Computed values

* RbBC$_{4}$N$_{4}$ (I4$_{1}$/a), neutral $\mathrm{C_{B}}$, 40-atom simulation cell, with respect to the elemental phases: vdW-DF-cx (remark: doubtful: it includes the strain energy of another functional's geometry) defect formation enthalpy ΔH$_{f}$ 4.96 eV
* VPO$_{5}$, neutral vanadium antisite on the P site in a sheet, 28-atom simulation cell, with respect to the elemental phases: r²SCAN defect formation enthalpy ΔH$_{f}$ -0.04 eV
* Hf9In2Al (P4/mmm), neutral In vacancy, 24-atom cell, from the pure elements: r²SCAN defect formation enthalpy ΔH$_{f}$ 3.77 eV
* Ru$_{4}$Zn$_{2}$SnGe (P4/mmm), neutral $\mathrm{V_{Zn}}$ (14-fold site), 32-atom simulation cell, with respect to the elemental phases: HSE06 (remark: doubtful: it includes the strain energy of another functional's geometry) defect formation enthalpy ΔH$_{f}$ 2.85 eV